{"compound": "tetragonal Y2HfIr4Ge3", "space_group": "P-4m2, no. 115", "method": "DFT (r2SCAN)", "yttrium 4d density of states at the Fermi energy per eV per yttrium atom": 0.48, "hafnium 5d density of states at the Fermi energy per eV per hafnium atom": 0.53, "iridium 5d density of states at the Fermi energy per eV per iridium atom": 0.30, "germanium 4s density of states at the Fermi energy per eV per germanium atom": 0.034, "germanium 4p density of states at the Fermi energy per eV per germanium atom": 0.28}
{"compound": "cubic Sr2MgAl", "space_group": "Fm-3m, no. 225", "method": "DFT (r2SCAN)", "strontium 4d density of states at the Fermi energy per eV per strontium atom": 0.64, "aluminum 3p density of states at the Fermi energy per eV per aluminum atom": 1.10}
{"compound": "orthorhombic Ca2Ag5Ga3", "space_group": "Cmc21, no. 36", "method": "DFT (r2SCAN)", "calcium 3d density of states at the Fermi energy per eV per calcium atom": 0.39, "silver 4d density of states at the Fermi energy per eV per silver atom": 0.056, "gallium 4s density of states at the Fermi energy per eV per gallium atom": 0.045, "gallium 4p density of states at the Fermi energy per eV per gallium atom": 0.65}
{"compound": "hexagonal Sr2Pt7Ga12", "space_group": "P-6, no. 174", "method": "DFT (r2SCAN)", "strontium 4d density of states at the Fermi energy per eV per strontium atom": 0.22, "platinum 5d density of states at the Fermi energy per eV per platinum atom": 0.18, "gallium 4s density of states at the Fermi energy per eV per gallium atom": 0.037, "gallium 4p density of states at the Fermi energy per eV per gallium atom": 0.27}
{"compound": "cubic ScZrAgIn", "space_group": "F-43m, no. 216", "method": "DFT (r2SCAN)", "scandium 3d density of states at the Fermi energy per eV per scandium atom": 0.66, "zirconium 4d density of states at the Fermi energy per eV per zirconium atom": 0.75, "silver 4d density of states at the Fermi energy per eV per silver atom": 0.047, "indium 5s density of states at the Fermi energy per eV per indium atom": 0.004, "indium 5p density of states at the Fermi energy per eV per indium atom": 0.16}
{"compound": "tetragonal CaIr4Si3", "space_group": "P4/mmm, no. 123", "method": "DFT (r2SCAN)", "calcium 3d density of states at the Fermi energy per eV per calcium atom": 0.22, "iridium 5d density of states at the Fermi energy per eV per iridium atom": 0.32, "silicon 3p density of states at the Fermi energy per eV per silicon atom": 0.20}
{"compound": "rhombohedral Ca2LaZn2Ge2", "space_group": "R-3m, no. 166", "method": "r2SCAN+rVV10", "calcium 3d density of states at the Fermi energy per eV per calcium atom": 0.61, "lanthanum 5d density of states at the Fermi energy per eV per lanthanum atom": 1.07, "lanthanum 4f density of states at the Fermi energy per eV per lanthanum atom": 0.078, "zinc 3d density of states at the Fermi energy per eV per zinc atom": 0.009, "germanium 4s density of states at the Fermi energy per eV per germanium atom": 0.006, "germanium 4p density of states at the Fermi energy per eV per germanium atom": 0.11}
{"compound": "orthorhombic BaAu3Zn2", "space_group": "Cmcm, no. 63", "method": "DFT (r2SCAN)", "barium 5d density of states at the Fermi energy per eV per barium atom": 0.68, "gold 5d density of states at the Fermi energy per eV per gold atom": 0.052, "zinc 3d density of states at the Fermi energy per eV per zinc atom": 0.007}
{"compound": "rhombohedral CaAu4Ga2Al", "space_group": "R-3m, no. 166", "method": "DFT (r2SCAN)", "calcium 3d density of states at the Fermi energy per eV per calcium atom": 0.31, "gold 5d density of states at the Fermi energy per eV per gold atom": 0.075, "gallium 4s density of states at the Fermi energy per eV per gallium atom": 0.079, "gallium 4p density of states at the Fermi energy per eV per gallium atom": 0.34, "aluminum 3p density of states at the Fermi energy per eV per aluminum atom": 0.31}
{"compound": "tetragonal AgAu7Zn2", "space_group": "I4/mmm, no. 139", "method": "DFT (r2SCAN)", "silver 4d density of states at the Fermi energy per eV per silver atom": 0.041, "gold 5d density of states at the Fermi energy per eV per gold atom": 0.063, "zinc 3d density of states at the Fermi energy per eV per zinc atom": 0.006}
{"compound": "Sc2SbTe", "space_group": "R-3m", "method": "r2SCAN+rVV10", "scandium 3d density of states at the Fermi energy per eV per scandium atom": 0.90, "antimony 5s density of states at the Fermi energy per eV per antimony atom": 0.005, "antimony 5p density of states at the Fermi energy per eV per antimony atom": 0.066, "tellurium 5s density of states at the Fermi energy per eV per tellurium atom": 0.004, "tellurium 5p density of states at the Fermi energy per eV per tellurium atom": 0.071}
{"compound": "orthorhombic SrYMg6", "space_group": "Amm2, no. 38", "method": "DFT (r2SCAN)", "strontium 4d density of states at the Fermi energy per eV per strontium atom": 1.54, "yttrium 4d density of states at the Fermi energy per eV per yttrium atom": 1.88}
{"compound": "tetragonal Pt12GaSn3", "space_group": "P4/mmm, no. 123", "method": "DFT (r2SCAN)", "platinum 5d density of states at the Fermi energy per eV per platinum atom": 0.45, "gallium 4s density of states at the Fermi energy per eV per gallium atom": 0.00, "gallium 4p density of states at the Fermi energy per eV per gallium atom": 0.022, "tin 5s density of states at the Fermi energy per eV per tin atom": 0.00, "tin 5p density of states at the Fermi energy per eV per tin atom": 0.036}
{"compound": "orthorhombic LaY6Pd3", "space_group": "Cmc21, no. 36", "method": "DFT (r2SCAN)", "lanthanum 5d density of states at the Fermi energy per eV per lanthanum atom": 0.91, "lanthanum 4f density of states at the Fermi energy per eV per lanthanum atom": 0.11, "yttrium 4d density of states at the Fermi energy per eV per yttrium atom": 0.81, "palladium 4d density of states at the Fermi energy per eV per palladium atom": 0.13}
{"compound": "Ta2Cr3Cu", "space_group": "P63/mmc", "method": "DFT (r2SCAN)", "tantalum 5d density of states at the Fermi energy per eV per tantalum atom": 0.86, "chromium 3d density of states at the Fermi energy per eV per chromium atom": 0.95, "copper 3d density of states at the Fermi energy per eV per copper atom": 0.29}
{"compound": "tetragonal Zr8Pt3Ag", "space_group": "P4/mmm, no. 123", "method": "DFT (r2SCAN)", "zirconium 4d density of states at the Fermi energy per eV per zirconium atom": 0.49, "platinum 5d density of states at the Fermi energy per eV per platinum atom": 0.20, "silver 4d density of states at the Fermi energy per eV per silver atom": 0.050}
{"compound": "cubic ScMgPtCu", "space_group": "F-43m, no. 216", "method": "DFT (r2SCAN)", "scandium 3d density of states at the Fermi energy per eV per scandium atom": 0.94, "platinum 5d density of states at the Fermi energy per eV per platinum atom": 0.19, "copper 3d density of states at the Fermi energy per eV per copper atom": 0.095}
{"compound": "CaMgPtIn", "space_group": "Cmc21", "method": "DFT (r2SCAN)", "calcium 3d density of states at the Fermi energy per eV per calcium atom": 0.31, "platinum 5d density of states at the Fermi energy per eV per platinum atom": 0.17, "indium 5s density of states at the Fermi energy per eV per indium atom": 0.041, "indium 5p density of states at the Fermi energy per eV per indium atom": 0.60}
{"compound": "tetragonal Au6InSn", "space_group": "P4/mmm, no. 123", "method": "DFT (r2SCAN)", "gold 5d density of states at the Fermi energy per eV per gold atom": 0.085, "indium 5s density of states at the Fermi energy per eV per indium atom": 0.16, "indium 5p density of states at the Fermi energy per eV per indium atom": 0.34, "tin 5s density of states at the Fermi energy per eV per tin atom": 0.11, "tin 5p density of states at the Fermi energy per eV per tin atom": 0.49}
{"compound": "Sc4FeGe8", "space_group": "Pmm2", "method": "DFT (r2SCAN)", "scandium 3d density of states at the Fermi energy per eV per scandium atom": 0.42, "iron 3d density of states at the Fermi energy per eV per iron atom": 0.81, "germanium 4s density of states at the Fermi energy per eV per germanium atom": 0.028, "germanium 4p density of states at the Fermi energy per eV per germanium atom": 0.20}
{"compound": "ScPd6Sb2", "space_group": "C2/m", "method": "DFT (r2SCAN)", "scandium 3d density of states at the Fermi energy per eV per scandium atom": 0.45, "palladium 4d density of states at the Fermi energy per eV per palladium atom": 0.28, "antimony 5s density of states at the Fermi energy per eV per antimony atom": 0.085, "antimony 5p density of states at the Fermi energy per eV per antimony atom": 0.45}
{"compound": "tetragonal PrNi2Ge2", "space_group": "I4/mmm, no. 139", "method": "DFT (r2SCAN)", "praseodymium 5d density of states at the Fermi energy per eV per praseodymium atom": 0.76, "nickel 3d density of states at the Fermi energy per eV per nickel atom": 0.86, "germanium 4s density of states at the Fermi energy per eV per germanium atom": 0.042, "germanium 4p density of states at the Fermi energy per eV per germanium atom": 0.35}
{"compound": "La6Rh2N", "space_group": "P21/c", "method": "DFT (r2SCAN)", "lanthanum 5d density of states at the Fermi energy per eV per lanthanum atom": 0.92, "lanthanum 4f density of states at the Fermi energy per eV per lanthanum atom": 0.081, "rhodium 4d density of states at the Fermi energy per eV per rhodium atom": 0.29, "nitrogen 2p density of states at the Fermi energy per eV per nitrogen atom": 0.11}
{"compound": "orthorhombic Sr2PtSi3", "space_group": "Fmmm, no. 69", "method": "DFT (r2SCAN)", "strontium 4d density of states at the Fermi energy per eV per strontium atom": 0.32, "platinum 5d density of states at the Fermi energy per eV per platinum atom": 0.24, "silicon 3p density of states at the Fermi energy per eV per silicon atom": 0.35}